DFT results

With r2SCAN, we obtain for Si: silicon with 2 Cu and 1 Si added, structure feed73 a total energy change from the initial state of 0.84 eV.
Calculations on SiO2: α-quartz with 3 C and 1 H added, and 3 Si removed, in charge state +1, structure e89254 with r2SCAN yield a total energy change from the initial state of -0.38 eV.